{"compound": "TiTaNb3 intermetallic", "space_group": "C2/m, #12", "method": "r2SCAN", "remark": "metallic, and in good metals electrons carry most of the heat", "K/μ": 4.16, "vl [km s⁻¹]": 4.83, "sound velocity vT (shear mode) [km s⁻¹]": 2.06, "average speed of sound [km s⁻¹]": 2.33, "Debye temperature (ΘD) [K]": 265, "minimum lattice contribution to the thermal conductivity [W m-1 K-1]": 0.73}
{"compound": "Ti2NbZn intermetallic", "space_group": "I4/mmm, #139", "method": "r2SCAN", "remark": "metallic, and in good metals electrons carry most of the heat", "K/μ": 2.42, "vl [km s⁻¹]": 5.50, "sound velocity vT (shear mode) [km s⁻¹]": 2.83, "average speed of sound [km s⁻¹]": 3.17, "Debye temperature (ΘD) [K]": 372, "minimum lattice contribution to the thermal conductivity [W m-1 K-1]": 0.96}
{"compound": "V2MnSi", "space_group": "Ama2", "method": "r2SCAN", "remark": "metallic, and in good metals electrons carry most of the heat", "K/μ": 1.11, "vl [km s⁻¹]": 7.22, "sound velocity vT (shear mode) [km s⁻¹]": 4.62, "average speed of sound [km s⁻¹]": 5.08, "Debye temperature (ΘD) [K]": 659, "minimum lattice contribution to the thermal conductivity [W m-1 K-1]": 1.7}
{"compound": "La6Sn2ON", "space_group": "Fm-3m, #225", "method": "r2SCAN+rVV10", "remark": "metallic, and in good metals electrons carry most of the heat", "K/μ": 1.82, "vl [km s⁻¹]": 4.35, "sound velocity vT (shear mode) [km s⁻¹]": 2.45, "average speed of sound [km s⁻¹]": 2.73, "Debye temperature (ΘD) [K]": 274, "minimum lattice contribution to the thermal conductivity [W m-1 K-1]": 0.59}